Computed values

According to r2SCAN+D4, La4SbO4I [P-1, triclinic] has a modulus of rigidity (G) of 34 GPa and a tensile modulus of 88 GPa.